r2SCAN+rVV10 predicts that CuHgPCl in C2/m, No. 12 has an E$_{form}$ of -0.3 eV per atom.
r²SCAN predicts that Sc2Fe3Si3 in P4/nmm has an E$_{form}$ of -0.6 eV per atom.
r²SCAN predicts that Y$_3$MoN$_5$ in Pbcn, No. 60 has an E$_{form}$ of -1.5 eV per atom.
r²SCAN gives Mg$_2$MnAl$_3$ in Pmna, No. 53 an E$_{form}$ of -0.1 eV per atom.
r2SCAN+rVV10 predicts that RhZrTe$_4$ in P2/m, No. 10 has an E$_{form}$ of -0.6 eV per atom.
HSE06 gives Cs3CoFe3O8 in P1 an E$_{form}$ of -1.6 eV per atom.
r²SCAN predicts that tungsten dinitride in P6$_3$/mmc, No. 194 has an E$_{form}$ of -0.4 eV per atom.
r²SCAN predicts that CaNb4O6 in P4/mmm has an E$_{form}$ of -2.6 eV per atom.
r2SCAN+rVV10 gives SrTi2H6 in R-3m an E$_{form}$ of -0.5 eV per atom.
r2SCAN+rVV10 gives Cu$_2$Mo$_2$Te$_5$ in P1, No. 1 an E$_{form}$ of -0.2 eV per atom.
r²SCAN predicts that LaRuSiO$_5$ in Pbam, No. 55 has an E$_{form}$ of -2.6 eV per atom.
r2SCAN+rVV10 predicts that Ga2GeSb in R3m (no spin) has an E$_{form}$ of 0.0 eV per atom.